DFT results

Formula & Space group & System & measured & Method & Remark & Result \\
\hline
NiCuAl2 & P4/mmm, tetragonal & - & - & SevenNet-0 (machine-learned potential) & doubtful: it relaxed to a cell whose proportions differ from the given one's by over 8% & frequency of the lowest Γ-point optical mode (negative values denote imaginary frequencies) 69.43 cm-1 \\
Bi2Te3 & R-3m & - & a = 4.38, c = 30.45 Å (tetradymite, 298 K), density 7.815 g/cm³ (tellurobismuthite) & PBE+D3(BJ) & - & lattice parameter a 4.386 Å; c 30.17 Å; ρ_calc 7.936 g/cc; mean distance to the closest neighbouring atom 3.103 Å \\
HfGeO4 & P-4m2, tetragonal & using the HfTiO4 cell parameters & - & DFT-PBEsol & - & frequency of the lowest Γ-point optical mode (negative values denote imaginary frequencies) -137.0 cm-1 \\
NaBaTiBiO6 & F-43m, cubic & +1% [001] uniaxial strain & - & PET-OMAD-S (machine-learned potential) & - & E_strained − E_unstrained 0.927 meV/atom; σ_uniaxial (tensile > 0) 2.246 GPa \\